First-principles data

Formula; Case; Theory; Remark; Result
initially bare Cu(111), then modified (added O: 6.1 per nm²); recoil ejection of O from the surface, kick along the outward normal to the O atom, which has 3 O-Cu bonds to the surface and is outermost, 0.66 nm² cell at 0 K, one trajectory after a recoil of 4.79 eV; r²SCAN molecular dynamics; -; "rise in potential energy 7.44 fs into the simulation 1.39 eV; rise in potential energy 17.3 fs into the simulation 3.01 eV; rise in potential energy 31.3 fs into the simulation 3.85 eV; rise in potential energy 49.21 fs into the simulation 4.28 eV; rise in potential energy 76.21 fs into the simulation 4.50 eV"
initially clean W(110) surface with H at a coverage of 7.1 × 10¹⁴ cm⁻²; recoil ejection of H from the surface, outermost surface H, 3-fold coordinated to W, one run after a 3.254 eV kick straight out along the normal, lateral cell area 0.85 nm², 0 K; r²SCAN molecular dynamics; -; "rise in potential energy 2.22 fs into the simulation 0.56 eV; rise in potential energy 4.83 fs into the simulation 1.62 eV; rise in potential energy 8.44 fs into the simulation 2.53 eV; rise in potential energy 12.9 fs into the simulation 2.87 eV; rise in potential energy 20.33 fs into the simulation 3.04 eV"
surface of amorphous InGaZnO4, initially bare, where 7.7 O per nm² are each replaced by 2 F; recoil ejection of In from the surface, In launched straight out along the surface normal, E_recoil = 8.822 eV, 2×In-O + 4×In-F bonds, 1.78 Å under the highest atom, A = 1.16 nm², T = 0 K, one run; r²SCAN molecular dynamics; "may be off, as the trajectory didn't conserve energy well; a learned potential made the glass"; "rise in potential energy 226.31 fs into the simulation 7.17 eV; rise in potential energy 271.31 fs into the simulation 6.27 eV"
initially bare Al(110), then modified (added O: 1.1 per nm²); recoil ejection of Al from the surface, kick along the outward normal to the Al atom, which has 6 Al-Al and 1 Al-O bonds to the surface and lies 0.43 Å below the highest atom, 0.90 nm² cell at 0 K, one trajectory after a recoil of 5.551 eV; r²SCAN molecular dynamics; -; "rise in potential energy 8.53 fs into the simulation 0.34 eV; rise in potential energy 17.57 fs into the simulation 0.81 eV; rise in potential energy 25.48 fs into the simulation 1.26 eV; rise in potential energy 35.68 fs into the simulation 1.93 eV; rise in potential energy 47.13 fs into the simulation 2.65 eV; rise in potential energy 58.12 fs into the simulation 3.23 eV"